MnFePt2Ni8 in C2/m
functional: HSE06
density of states within about 0.4 eV of the Fermi level: 0.237 states/eV per atom
spin polarisation near the Fermi level: -15.19 %
largest spin moment on one atom: 4.144 μB
energy of mixing from MnPtNi4 and FePtNi4 in the Cmmm structure: -11.07 meV/atom

tetragonal Al6Cu2Pt3Rh in No. 107
functional: HSE06
density of states within about 0.4 eV of the Fermi level: 0.272 states/eV per atom

cubic Au4CuIn7 in No. 215
functional: r²SCAN+SOC
density of states within about 0.4 eV of the Fermi level: 0.363 states/eV per atom

Ca2VO4 in Fd-3m
functional: PBEsol+SOC
density of states within about 0.4 eV of the Fermi level: 0.429 states/eV per atom
largest spin moment on one atom: 0.902 μB
largest orbital moment on one atom, in size: 0.028 μB

monoclinic AgPd3Ta2 in No. 6
functional: LDA
density of states within about 0.4 eV of the Fermi level: 0.647 states/eV per atom

V5In in Cmmm
functional: r²SCAN
density of states within about 0.4 eV of the Fermi level: 0.860 states/eV per atom

tetragonal AuBaGeSn2 in No. 107
functional: HSE06
density of states within about 0.4 eV of the Fermi level: 0.225 states/eV per atom
highest zone-centre vibration of the computed cell: 196.4 cm⁻¹
energy of mixing from BaAuSn3 and BaAuGe3 in the I4mm structure: 6.703 meV/atom

orthorhombic Ag3Au2In2Ni in No. 21
functional: vdW-DF-cx
density of states within about 0.4 eV of the Fermi level: 0.406 states/eV per atom
energy of mixing from AuAg2In and AuNi2In in the I-4m2 structure: 37.22 meV/atom